crystal, space group, system, functional, remark, result, measured
orthorhombic Ni3Pt, #65, "neutral H at an interstitial site, 32 atoms per supercell", GAM, -, density of states within about 0.4 eV of the Fermi level 1.381 states/eV per atom; spin polarisation near the Fermi level -75.13 %; net spin moment of the cell 19.98 μB; largest spin moment on one atom 0.789 μB, -
(110) cubic AlNiPtMg surface, #216, 17.0 Å thin film, r2SCAN meta-GGA, -, work function 4.42 eV, -
cubic ZrBaO3, -, "Br replacing O, sublattice concentration 1/24", HSE06 hybrid DFT, -, theoretical widest gap near the Fermi level 3.844 eV; largest spin moment on one atom 0.116 μB, "undoped ZrBaO3 (cubic perovskite, Pm-3m): band gap 5.33 eV"
(100) orthorhombic AlAg2Au5 surface, #55, 8.4 Å thin film, HSE06 hybrid DFT, -, density of states within about 0.2 eV of the Fermi level 0.275 states/eV per atom, -
NaAcTe2, -, "(11-20) film, about 9 Å thick ({110} on the underlying cubic axes)", MS0, -, electron affinity 2.59 eV, -
(110) cubic Al2CoRh surface, #225, 8.2 Å thin film, HSE06 hybrid DFT, doubtful: it includes the strain energy of another functional's geometry, surface energy 2.23 J/m², -
In2Ga5GeP2As6, P1, close pair, DFT (PBEsol), doubtful: the reference from which the result counts may be unsound, interaction energy of the pair (negative for attraction) -0.043 eV, -
Ti4NbGa3, I4/mmm, -, PET-OMAD-S (machine-learned potential), -, volume 15.7 Å³ per atom, -